Calculated properties

Calculations on an O atom (neighbours Zn at 1.88 Å (which has 3 O), Zn at 1.96 Å (4 O), Zn at 2.00 Å (4 O), Zn at 2.08 Å (4 O)) in amorphous Ga-Zn oxide (Ga:Zn = 1:5) (defect-free, quenched sample 4) with HSE06 ΔSCF on r²SCAN geometries (remark: not checked against measurements; a learned potential made the glass) yield a core-level O 1s binding-energy shift (relative to its element's mean in the defect-free film) of 0.32 eV. With PBEsol ΔSCF on r²SCAN geometries, we obtain for zirconium-site lanthanum adjacent to zirconium-site germanium in monoclinic ZrO2 (charge -1, atom: O with 3 Zr at 2.03 to 2.10 Å, 3.0 Å from the defect) (remark: such values missed their lab check) a core-level O 1s binding-energy shift (relative to the same site in the perfect crystal) of -0.85 eV and a core-level O 1s binding-energy shift (relative to the mean over O's sites in the perfect crystal) of -0.63 eV. With LAK ΔSCF on r²SCAN geometries, we obtain for an O atom (neighbours In at 2.08 Å (which has 6 O), In at 2.10 Å (5 O), In at 2.14 Å (6 O); 2.75 Å from the defect) at interstitial H (charge -1; as H on metal; nearest metals In at 1.9 Å, In at 2.0 Å, Zn at 2.7 Å, In at 3.2 Å and In at 3.4 Å) in a-InZnO (In:Zn = 5:1) (remark: not checked against measurements; a learned potential made the glass; usually not the lowest form at this charge; without the cell's charged background, about 0.2 eV higher per unit of positive charge) a core-level O 1s binding-energy shift (relative to its element's mean in the defect-free film) of -0.47 eV. With r²SCAN ΔSCF on HSE06 geometries, we obtain for an O atom (bonded to 1 O at 1.45 Å, 1 Ga at 1.97 Å and 1 In at 2.23 Å; 3.3 Å from the defect's centre; 3.2 Å into the amorphous InGa3Zn2O8 from the interface) at a Ga vacancy with added H (charge 0; 1.5 Å into the amorphous InGa3Zn2O8 from the interface) in a stack of amorphous InGa3Zn2O8 capped with amorphous Al2O3 (remark: atoms' shifts narrowly missed their lab check; one small model of the interface; includes a wider rearrangement of the stack; atoms move off their sites; a final state kept from drawing electrons into an empty level) a core-level O 1s binding-energy shift (relative to the mean line inside the amorphous InGa3Zn2O8 without the defect) of 1.74 eV. Calculations on an O atom (of a hydroxyl; neighbours Ga at 1.96 Å (which has 5 O), Ga at 2.28 Å (5 O), In at 2.28 Å (6 O); H at 0.990 Å; 0.99 Å from the defect) at interstitial H (charge +1; as a hydroxyl; nearest metals Ga at 2.4 Å, In at 2.6 Å, Ga at 2.7 Å, In at 2.7 Å and Ga at 2.8 Å) in amorphous In-Ga oxide (In:Ga = 2:1) with LAK ΔSCF on r²SCAN geometries (remark: a learned potential made the glass; without the cell's charged background, about 0.2 eV higher per unit of positive charge) yield a core-level O 1s binding-energy shift (relative to its element's mean in the defect-free film) of 2.08 eV. With PBEsol ΔSCF on HSE06 geometries, we obtain for an O atom (bonded to 2 Si at 1.62 to 1.64 Å with an angle of 138°; 2.5 Å from the defect's centre; 0.8 Å into the Si0.5Ge0.5 from the interface) at interstitial H (charge -1; 1.0 Å into the amorphous SiO2 from the interface) in a stack of SiO2 on (001)-oriented Si0.5Ge0.5 strained to match the silicon lattice (remark: atoms' shifts narrowly missed their lab check; one small model of the interface; the alloy is an ordered stand-in; includes a wider rearrangement of the stack; atoms move off their sites) a core-level O 1s binding-energy shift (relative to the same atom without the defect) of -0.27 eV, an initial-state part of the O 1s shift (relative to the same atom without the defect) of -0.29 eV and a final-state (screening) part of the O 1s shift (relative to the same atom without the defect) of 0.02 eV. With LAK ΔSCF on r²SCAN geometries, we obtain for an O atom (neighbours Ga at 1.91 Å (which has 4 O), Ga at 1.92 Å (5 O), Ga at 2.02 Å (5 O), Zn at 2.04 Å (3 O); 2.34 Å from the defect) at an O vacancy holding two H (charge 0; as two H on metals; the missing O was bonded to 1 In, 1 Ga and 2 Zn; nearest metals Zn at 1.9 Å, Zn at 2.0 Å, In at 2.2 Å, Ga at 2.3 Å and Ga at 3.6 Å) in amorphous oxide with a metal composition of In:Ga:Zn = 1:4:1 (remark: not checked against measurements; a learned potential made the glass; includes a lasting rearrangement of the glass) a core-level O 1s binding-energy shift (relative to its element's mean in the defect-free film) of 0.88 eV. With LAK ΔSCF on r²SCAN geometries, we obtain for an O atom (of a hydroxyl; neighbours Ga at 1.90 Å (which has 4 O), Zn at 2.03 Å (4 O), Zn at 2.15 Å (5 O); H at 1.022 Å; 1.02 Å from the defect) at interstitial H (charge -1; as a hydroxyl; nearest metals Ga at 2.3 Å, Zn at 2.4 Å, Zn at 2.5 Å, Zn at 2.6 Å and In at 2.6 Å) in amorphous InGaZnO4 generated with a cooling rate of 3 K/ps (remark: a learned potential made the glass; it may ionize in a larger cell; metals trap two of the electrons, and in HSE06 such forms are almost never as stable as charge +1; without the cell's charged background, about 0.2 eV higher per unit of positive charge) a core-level O 1s binding-energy shift (relative to its element's mean in the defect-free film) of 0.93 eV. Calculations on an O atom (neighbours In at 2.06 Å (which has 5 O), Zn at 2.13 Å (5 O), In at 2.15 Å (6 O), In at 2.29 Å (7 O)) in amorphous In-Ga-Zn oxide (In:Ga:Zn = 4:1:1) (defect-free, quenched sample 7) with r²SCAN ΔSCF (remark: not checked against measurements; a learned potential made the glass) yield a core-level O 1s binding-energy shift (relative to its element's mean in the defect-free film) of -0.28 eV. Calculations on an O atom (neighbours Zn at 1.90 Å (which has 4 O), Zn at 1.91 Å (4 O), Zn at 1.96 Å (4 O), In at 2.17 Å (6 O)) in a-InZnO (In:Zn = 1:3) (quenched sample no. 5, free of defects) with r²SCAN ΔSCF (remark: not checked against measurements; a learned potential made the glass) yield a core-level O 1s binding-energy shift (relative to its element's mean in the defect-free film) of 0.51 eV. With PBEsol ΔSCF on r²SCAN+rVV10 geometries, we obtain for a surface O atom (bonded to O and 4 La; 2.3 Å below the adsorbate-free surface's top heavy atom) beside reacted XeF2 (split into Xe (on La) and 2 × F (on La)) on La2O3(0001) (hexagonal phase, clean surface) (adsorbed at an areal density of 0.83/nm²) (remark: its lab check passed, but had no case like this; the substrate's O line converged slowly; other products may be lower; a little less sure, as it converged slowly) a core-level O 1s binding-energy shift (relative to the substrate's own line) of 2.88 eV. With r²SCAN ΔSCF, we obtain for aluminum-site nickel in rhombohedral perovskite LaAlO3 (charge +1, atom: O with 1 Ni at 1.88 Å, 1 Al at 1.98 Å and 4 La at 2.50 to 2.90 Å, 1.9 Å from the defect) (remark: such values missed their lab check; less sure, as charge may have moved towards the hole) a core-level O 1s binding-energy shift (relative to the perfect crystal) of 0.18 eV and a final-state (screening) part of the O 1s shift (relative to the perfect crystal) of -0.70 eV. With HSE06 ΔSCF on HSE06+D3(BJ) geometries, we obtain for an O atom (bonded to 4 Hf at 2.02 to 2.70 Å; 2.3 Å from the defect's centre; 4.7 Å into the amorphous HfO2 from the interface) at an O vacancy (charge 0; 5.1 Å into the amorphous HfO2 from the interface) in a stack of amorphous HfO2/monolayer MoS2 stack (remark: atoms' shifts narrowly missed their lab check; one small model of the interface) a core-level O 1s binding-energy shift (relative to the same atom without the defect) of 0.04 eV. With HSE06 ΔSCF on r²SCAN geometries, we obtain for an O atom (neighbours Zn at 1.94 Å (which has 4 O), Zn at 2.08 Å (5 O), In at 2.12 Å (6 O)) in amorphous oxide with a metal composition of In:Ga:Zn = 5:1:6 (quenched sample no. 7, free of defects) (remark: not checked against measurements; a learned potential made the glass) a core-level O 1s binding-energy shift (relative to its element's mean in the defect-free film) of -0.55 eV. With r²SCAN ΔSCF, we obtain for an O atom (neighbours Ga at 1.88 Å (which has 6 O), In at 2.20 Å (5 O), In at 2.25 Å (6 O), In at 2.26 Å (6 O); 2.52 Å from the defect) at interstitial H (charge -1; as H on metal; nearest metals In at 1.8 Å, In at 1.9 Å, In at 3.0 Å, In at 3.1 Å and In at 3.1 Å) in a-InGaO (In:Ga = 3:1) (remark: not checked against measurements; a learned potential made the glass; usually not the lowest form at this charge; without the cell's charged background, about 0.2 eV higher per unit of positive charge) a core-level O 1s binding-energy shift (relative to its element's mean in the defect-free film) of -0.44 eV. Calculations on interstitial hydrogen adjacent to carbon-site oxygen in 4H-SiC (4H polytype, charge -1, on the C site with 4 Si at 1.89 Å, atom: O with 2 Si at 1.63 to 1.70 Å, part of the defect) with PBEsol ΔSCF on r²SCAN geometries (remark: such values missed their lab check) yield a core-level O 1s binding-energy shift (relative to O on C's site at charge +2) of -3.33 eV. With r²SCAN ΔSCF on HSE06 geometries, we obtain for an O atom (bonded to 3 Ga at 1.93 to 2.04 Å; 3.7 Å from the defect's centre; 4.0 Å into the amorphous InGa3Zn2O8 from the other interface) at an O vacancy with added 2 H (charge +4; 6.2 Å into the amorphous InGa3Zn2O8 from the interface) in a stack of amorphous InGa3Zn2O8 capped with amorphous HfO2 (remark: atoms' shifts narrowly missed their lab check; one small model of the interface; includes a wider rearrangement of the stack; atoms move off their sites; the passivant doesn't stay bonded at the defect) a core-level O 1s binding-energy shift (relative to the same atom without the defect) of 0.95 eV. With HSE06 ΔSCF on r²SCAN+rVV10 geometries, we obtain for an O atom (bonded to C; accepting an H bond from O) of intact adsorbed acetylacetone (enol) on hydroxylated (0001) surface of wurtzite ZnO with 5.6 bridging OH groups per nm² (adsorbed at an areal density of 0.92/nm²) (remark: not checked against measurements; the slab has an unscreened polarization field; at best metastable, as a reacted form is lower; a bond of the surface opens) a core-level O 1s binding-energy shift (relative to O bonded to C in gaseous Hacac) of -2.63 eV. Calculations on an O atom (neighbours Zn at 1.97 Å (which has 4 O), Zn at 2.01 Å (4 O), Zn at 2.01 Å (4 O), Zn at 2.10 Å (4 O); 2.02 Å from the defect) at an O vacancy (charge +2; the missing O was bonded to 4 Zn; nearest metals Zn at 1.9 Å, Zn at 2.0 Å, Zn at 2.1 Å, Zn at 2.9 Å and Zn at 3.3 Å) in a-InZnO (In:Zn = 1:5) with LAK ΔSCF on r²SCAN geometries (remark: not checked against measurements; a learned potential made the glass; without the cell's charged background, about 0.2 eV higher per unit of positive charge) yield a core-level O 1s binding-energy shift (relative to its element's mean in the defect-free film) of 0.48 eV. Calculations on an O atom (bonded to C, and to Si of the surface) of intact adsorbed CO2 on buckled-dimer Si0.5Ge0.5(100)p(2×2) surface without adsorbates (adsorbed at an areal density of 0.82/nm²) with r²SCAN ΔSCF on r²SCAN+rVV10 geometries (remark: not checked against measurements; one random arrangement of the alloy) yield a core-level O 1s binding-energy shift (relative to O bonded to C in gaseous CO2) of -4.91 eV, an initial-state part of the O 1s shift (relative to O bonded to C in gaseous CO2) of -1.01 eV and a final-state (screening) part of the O 1s shift (relative to O bonded to C in gaseous CO2) of -3.90 eV. Calculations on an O atom (bonded to C) of gaseous carbonyl sulfide (COS) (molecule in vacuo) with all-electron r²SCAN ΔSCF on r²SCAN+rVV10 geometries yield a core-level O 1s binding-energy shift (relative to O bonded to 2 H in gaseous H2O) of 0.52 eV. With PBEsol ΔSCF on r²SCAN+rVV10 geometries, we obtain for an O atom (in C7H12NOZr; bonded to H and Zr, and to Hf of the surface) of the adsorbed product of the step O-Zr(C5H5)(NMe2)2* + H2O → O-Zr(C5H5)(NMe2)(OH)* + HNMe2 (earlier: ZrCp(NMe2)3 binds at O-H and loses NMe2 as HNMe2) on monoclinic HfO2(-111) hydroxylated to 2.3 bridged and 2.3 terminal OH groups/nm² (adsorbed at an areal density of 0.76/nm²) (remark: not checked against measurements; the product may have lower forms) a core-level O 1s binding-energy shift (relative to O bonded to 2 H in gaseous H2O) of -2.72 eV. Calculations on an O atom (bonded to C and Hf, and to Al of the surface) of intact adsorbed Hf(OEt)4 on amorphous Al2O3 bearing 7.2 OH groups per square nanometer (adsorbed at an areal density of 0.45/nm²) with r²SCAN ΔSCF on r²SCAN+rVV10 geometries (remark: not checked against measurements; one small patch, and a learned potential made the glass; the surface is metastable, as it has a lower form; a bond of the surface opens) yield a core-level O 1s binding-energy shift (relative to O bonded to C and Hf in gaseous Hf(OEt)4, a mean over 4 such atoms) of -0.44 eV, an initial-state part of the O 1s shift (relative to O bonded to C and Hf in gaseous Hf(OEt)4, a mean over 4 such atoms) of 0.13 eV and a final-state (screening) part of the O 1s shift (relative to O bonded to C and Hf in gaseous Hf(OEt)4, a mean over 4 such atoms) of -0.57 eV. Calculations on the O atom (of those within 4 Å) whose 1s level changes most at an O vacancy (charge +2) in amorphous Ga-Zn oxide (Ga:Zn = 1:2) with LAK ΔSCF on r²SCAN geometries (remark: not checked against measurements; a learned potential made the glass; without the cell's charged background, about 0.2 eV higher per unit of positive charge; most sites include a lasting rearrangement of the glass) yield a core-level O 1s binding-energy shift (relative to its element's mean in the defect-free film, mean over the 10 sites where it's bonded to 1 Ga and 3 Zn) of 0.28 eV. Calculations on an O atom (bonded to C and Al, and to Cu of the surface; one of 2 alike) of intact adsorbed Al(OMe)3 on adsorbate-free Cu(111) (adsorbed at an areal density of 1.14/nm²) with RPBE ΔSCF on r²SCAN+rVV10 geometries (remark: not checked against measurements) yield a core-level O 1s binding-energy shift (relative to O bonded to C and Al in gaseous Al(OMe)3, after adding the adsorbate-free surface's work function) of -1.75 eV. With HSE06 ΔSCF on r²SCAN+rVV10 geometries, we obtain for an O atom (bonded to N and Ga of the surface) of adsorbed atomic O on clean GaN(10-10) surface (adsorbed at an areal density of 1.01/nm²) (remark: not checked against measurements) a core-level O 1s binding-energy shift (relative to O bonded to 2 H in gaseous H2O) of -4.48 eV. With PBEsol ΔSCF on r²SCAN geometries, we obtain for Y on Ge's site next to Y on Ge's site in alpha-quartz GeO2 [P3121] (charge 0, atom: O with 1 O at 1.47 Å, 1 Ge at 1.81 Å and 1 Y at 2.52 Å, part of the defect) (remark: such values missed their lab check; less sure, as charge may have moved towards the hole) a core-level O 1s binding-energy shift (relative to the perfect crystal) of 1.66 eV. Calculations on an O atom (bonded to O, and to As of the surface) of intact adsorbed O3 on bare GaAs(110) (coverage 0.74 per nm²) with PBEsol ΔSCF on r²SCAN+rVV10 geometries (remark: not checked against measurements; at best metastable, as a reacted form is lower; a bond of the surface opens; less sure, as electrons probably drifted into a level that the hole pulls down) yield a core-level O 1s binding-energy shift (relative to O bonded to O in gaseous O3) of -4.69 eV. With LAK ΔSCF on r²SCAN geometries, we obtain for an O atom (neighbours Zn at 1.86 Å (which has 4 O), In at 2.09 Å (5 O), In at 2.09 Å (6 O)) in a-InZnO (In:Zn = 2:1) (quenched sample no. 6, free of defects) (remark: not checked against measurements; a learned potential made the glass) a core-level O 1s binding-energy shift (relative to its element's mean in the defect-free film) of -0.07 eV. With HSE06 ΔSCF, we obtain for an added O atom (bonded to 1 H at 0.96 Å and 1 Si at 1.61 Å with an angle of 123°; 5.0 Å into the amorphous SiO2 from the interface) at a Si dangling bond (backed by three O) with added OH (charge 0; 5.4 Å into the amorphous SiO2 from the interface) in a stack of nitrided SiO2 on Si(001) (remark: atoms' shifts narrowly missed their lab check; one small model of the interface) a core-level O 1s binding-energy shift (relative to the mean line inside the amorphous SiO2 without the defect) of -0.12 eV. With PBEsol ΔSCF on HSE06 geometries, we obtain for an O atom (bonded to 4 Hf at 2.16 to 2.22 Å; 4.1 Å from the defect's centre; 3.5 Å into the amorphous HfO2 from the interface) at an O vacancy (charge 0; 1.0 Å into the amorphous HfO2 from the interface) in a stack of HfO2 on Si(001) (remark: atoms' shifts narrowly missed their lab check; one small model of the interface) a core-level O 1s binding-energy shift (relative to the same atom without the defect) of 0.04 eV, an initial-state part of the O 1s shift (relative to the same atom without the defect) of 0.15 eV and a final-state (screening) part of the O 1s shift (relative to the same atom without the defect) of -0.11 eV. With LAK ΔSCF on r²SCAN geometries, we obtain for an O atom (neighbours Zn at 1.91 Å (which has 4 O), Zn at 1.97 Å (3 O), In at 2.04 Å (4 O); 2.39 Å from the defect) at an O vacancy (charge 0; the missing O was bonded to 2 In and 2 Zn; nearest metals Zn at 1.6 Å, Zn at 1.8 Å, In at 1.8 Å, In at 2.5 Å and Zn at 3.7 Å) in amorphous oxide with a metal composition of In:Ga:Zn = 3:1:1 (remark: not checked against measurements; a learned potential made the glass) a core-level O 1s binding-energy shift (relative to its element's mean in the defect-free film) of -0.45 eV.